Computed values

AM05 gives Mg2RhAu [P4/mmm] a density of electronic states g(E) within roughly 0.4 eV on either side of the Fermi level of 0.295 states/eV per atom.
GGA-PBEsol gives a neutral P vacancy defect (VP) (site 3 of 3) in AlGa3NP3 [R3m] (32-atom host supercell, chemical potentials taken from the elemental phases) a defect formation enthalpy ΔHf of 2.58 eV.
LDA gives HgPbTe2 [P4/mmm] (remark: doubtful) a density of electronic states g(E) within roughly 0.4 eV on either side of the Fermi level of 0.448 states/eV per atom.
MS-B86bl predicts that GaSn2Sb [I-42d] (remark: doubtful: it includes the strain energy of another functional's geometry) has an E_f of 0.00 eV/atom.
TASK predicts that a (100)-oriented film of InScZr (thickness ~8 Å, Tl replacing the outermost In atoms) has a density of electronic states g(E) within roughly 0.2 eV on either side of the Fermi level of 0.788 states/eV per atom.
r²SCAN gives CsNaSb [I4/mmm] an E_f of -0.54 eV/atom.
rMS-RPBEl predicts that a Cd-for-In substitution (CdIn) (site 2 of 2) in In3Mg12Pt [P4/mmm] (1/6 substitution) (remark: doubtful: it includes the strain energy of another functional's geometry) has a ΔE_sub of 0.09 eV.
MS-PBEl predicts that Cd2GeP4Pb [I-4] has an electron effective mass of 0.04 m0.
HSE12s gives a neutral La-on-Ru antisite (LaRu) (next to 3 In and 6 La) in InLaRu [P31m] (supercell of 27 atoms) a density of electronic states g(E) within roughly 0.4 eV on either side of the Fermi level of 0.582 states/eV per atom.
LDA predicts that a (010)-oriented N2OZr8 surface [C2/m] (thickness t = 3.8 Å) has a density of electronic states g(E) within roughly 0.2 eV on either side of the Fermi level of 1.151 states/eV per atom.
SG4 predicts that Ba2OS3Sr2 [I4/mmm] has an electron effective mass of 0.43 m0.
r²SCAN+D3(BJ)-ATM predicts that a Te-for-Cl substitution (TeCl) (site 2 of 2) in Ag4BrCl3 [I-42m] (1/12 substitution) (remark: doubtful: it includes the strain energy of another functional's geometry) has a ΔE_sub of 1.80 eV.